DFT results

[r2SCAN+rVV10 on rev-vdW-DF2 geometries] bare rutile TiO2(110), ordered monolayer of the sulfonic acid C4H10O3S (R-SO3H → RSO3* + H*, R = butyl, H* on a surface anion) (remark: not checked against measurements; sensitive to the slab's thickness; a small difference, which magnifies errors): incremental reaction energy per added molecule (2.61 → 3.49 nm⁻², negative if exothermic) = -1.1 eV
[r2SCAN] hafnium oxide (Pca2₁), polar orthorhombic structure, axes b < c < a, in tension along [010], other stresses relaxed (remark: not checked against measurements): engineering tensile strain at peak stress = 15 %
[r2SCAN+rVV10] As adsorbed on free-standing single-layer 2H-MoS₂ (remark: the same atoms are lower as another defect; such values missed their lab check): (+1/0) defect level above the top of the valence band = 0.47 eV, (+1/0) defect level below the bottom of the conduction band = 1.30 eV, charge-state transition energy E(+1/0) on the absolute vacuum scale = -5.69 eV, (0/−1) defect level above the top of the valence band = 1.78 eV, (0/−1) defect level below the bottom of the conduction band = -0.01 eV, charge-state transition energy E(0/-1) on the absolute vacuum scale = -4.38 eV
[HISS] interstitial O near the SiO₂ interfaces with the +c and −c polar faces of 4H-SiC (interface model 3), 5.6 Å into the 4H-SiC from interface 1, the Si face, (0001), of 4H-SiC against SiO2, bonded to 1 C + 2 Si at charge +2, bonded to 4 Si at charge -2 (remark: one site in one model; one charge is only metastable; its depth differs with its charge; the same calculation in HSE06 missed its lab check): Fermi level above the 4H-SiC VBM at which charge states +2 and +1 have equal formation energy = -0.20 eV
[LAK on r2SCAN geometries] amorphous oxide of In and Zn in the atomic ratio 1:3, In atom (bonded to 4 O; 2.50 Å from the defect) at interstitial H (charge -1; as H on metal; nearest metals Zn at 1.7 Å, In at 1.9 Å, Zn at 2.2 Å, In at 2.5 Å and Zn at 2.9 Å) (remark: such values missed their lab check, which had only other elements; a learned potential made the glass; usually not the lowest form at this charge): C_Q(¹¹⁵In) = 273 MHz
[HSE06 ΔSCF on r2SCAN+rVV10 geometries] amorphous SiO2 with 4.1 OH per nm², C atom (in C4H10AlO; bonded to 3 H and Al) of the adsorbed product of the step O-H* + AlMe2(OiPr) → O-AlMe(OiPr)* + CH4, coverage 0.69 per nm² (remark: not checked against measurements; one small patch, and a learned potential made the glass; the surface is metastable, as it has a lower form; the product may have lower forms): ΔEB(C 1s) relative to gaseous Me2AlOiPr (reference C bound to 3 H and Al) = -0.46 eV
[B3LYP-D4/C-PCM with no outer waters] [Pt(C₂O₄)(OH)₂(H₂O)₂] dissolved in water, octahedral, singlet, ligand bound by 2 carboxyl O; ligand, in any protonation state: oxalate: shortest Pt–ligand bond distance among the carboxyl O donors = 1.982 Å, greatest interatomic distance between platinum and a carboxyl oxygen bonded to it = 2.048 Å, shortest Pt–OH bond length = 1.954 Å, longest Pt–O(hydroxo) distance = 1.979 Å, minimum Pt–O(H2O) bond distance = 2.063 Å, length of the longest platinum–water bond = 2.107 Å
[RPBE] H diffusion along the coincidence interface of Mo(001) with TiN(001), matched at 8:9 surface cells, rotated by 45°, TiN strained by -0.7% and -0.7% (remark: the same calculation in r2SCAN missed its lab check; an idealized interface): interstitial H migration energy along [010] = 0.47 eV, interstitial H migration energy along [1̄00] = 0.47 eV
[r2SCAN] Al vacancy near the heterointerface of Al₀.₅Ga₀.₅N grown pseudomorphically on GaN(0001), 4.1 Å into the Al0.5Ga0.5N from interface 1, the Ga face, (0001), of GaN against Al0.5Ga0.5N, at a site bonded to 4 N (remark: one site in one model; the defect moves or rebonds away from this site; not converged with the cell's size; the same calculation in HSE06 missed its lab check): disproportionation energy U_eff for 2 D^q → D^(q+1) + D^(q−1), q = +3 = 0.92 eV
[harmonic transition-state theory on optB88-vdW//rev-vdW-DF2] surface reaction Si₃H₈(a) → SiH₃SiH₂(a) + SiH₃(a) on Si-terminated NiSi₂(111) with Ni preadsorbed at 15.6 atoms nm⁻², 1.15 nm² cell (remark: the same calculation in rev-vdW-DF2 missed its lab check on clean surfaces' barriers; an adsorbate has partly split; it may split as it lands; the barrier may be far too high, as the path may not begin at the reactant's lowest pose; the saddle is mainly another motion than the bond's breaking): log10 of the forward rate constant in s⁻¹ at 200 °C = 5.1, log10 of the forward rate constant in s⁻¹ at 300 °C = 6.4, log10 of the forward rate constant in s⁻¹ at 400 °C = 7.4
[HSE06 on r2SCAN geometries] amorphous In-Ga-Zn oxide (In:Ga:Zn = 2:1:2), H atom (neighbours Zn at 1.84 Å (which has 3 O), In at 1.89 Å (4 O); nearest O at 2.88 and 2.92 Å) at an O vacancy holding two H (charge +2; as one H on metal and a hydroxyl; the missing O was bonded to 3 In and 1 Zn; nearest metals Zn at 1.9 Å, In at 2.1 Å, In at 2.2 Å, Ga at 3.7 Å and In at 3.8 Å) (remark: such values missed their lab check, which had only other elements; a learned potential made the glass): ²H QCC (C_Q) = 0.053 MHz, electric field gradient asymmetry parameter = 0.29
[ωB97X-D3(BJ)] reactant complex (RC) of the protolysis TaCl₂F₃(g) + HCl(g) → TaCl₃F₂(g) + HF(g), singlet: separation of the hydrogen and fluorine atoms between which the reaction forms a bond = 2.48 Å, MBO(H–F) for the bond formed during the reaction = 0.00